Simulation summary

formula & space group & theory & result \\
\hline
TlTaSe$_{2}$ & P6$_{3}$/mmc, #194 & PBEsol & electrical resistivity anisotropy ratio (max/min) 1.02; smallest principal value of the phonon-limited resistivity tensor at 300 K 119.36 μΩ·cm; resistivity of a square wire of width 8 nm at 300 K 153.1 μΩ·cm \\
HgInPb & P3m1, #156 & PBEsol with the coupling to phonons & electronic heat capacity coefficient γ$_{el}$ 7.36 mJ/(mol K²) \\
Cs$_{2}$TlSbI$_{6}$ & R-3, #148 & r2SCAN+rVV10 & largest principal effective mass of holes 0.25 m₀; energy separation to the next band at the valence band maximum 1.31 eV; minimum energy separation to the next conduction band for states near the CBM 0.00 eV; minimum energy spacing between the highest and second-highest valence bands near the band edge 1.20 eV; max(m$_{e}$*, m$_{h}$*) over all directions 0.42 m₀; larger of the electron and hole density-of-states effective masses 0.80 m₀ \\
K2ZnGeS4 & No. 82 & r2SCAN, of the electrons alone, at long wavelengths & refractive index 2.078; linear birefringence 0.081 \\
NaW2N2F7 & Cm & r2SCAN & calculated electronic band gap 2.61 eV \\
BaSiN$_{2}$ & Cmce, #64 & r2SCAN+rVV10 & largest principal effective mass of holes 5.25 m₀; energy separation to the next band at the valence band maximum 0.39 eV; minimum energy separation to the next conduction band for states near the CBM 0.00 eV; minimum energy spacing between the highest and second-highest valence bands near the band edge 0.20 eV \\
NbIrSi & Pnma, #62 & r2SCAN & net magnetic moment μ 0.00 μ_B/atom \\
TbInTa2O8 & P2 & r2SCAN & maximum electromechanical coupling coefficient k_t² 7.5 %; highest longitudinal piezoelectric stress constant 1.67 C/m2; highest e$_{31}$,f of a substrate-clamped film 3.31 C/m2; (e$_{31}$,f²/ε)_max 38.1 GPa; hydrostatic charge constant (d$_{h}$) 3.1 pC/N; minimum principal piezoelectric strain coefficient for a field along the polar axis -4.0 pC/N \\